{"compound": "W₃Ni₃C", "space_group": "Fd3̄m, #227", "method": "DFT-r2SCAN", "stiffness matrix element C11 [GPa]": 510, "stiffness matrix element C12 [GPa]": 206, "stiffness matrix element C44 [GPa]": 140}